DFT results

crystal & symmetry & case & functional & integrated intensity of the strongest infrared band in the 770–1250 cm⁻¹ region [km/mol per formula unit] & summed intensity of all IR-active modes within 770–1250 cm⁻¹ per unit volume [km/mol per Å³] & intensity of the strongest IR band in the 770–1250 cm⁻¹ region relative to the total IR intensity at all frequencies [%] & highest zone-centre vibrational wavenumber excluding the longitudinal-optical (LO) shift [cm^-1] \\
\hline
YSiB$_{3}$O$_{8}$ & #19 & window: 770 1250 & LDA & 1169 & 80.52 & 9 & 1187 \\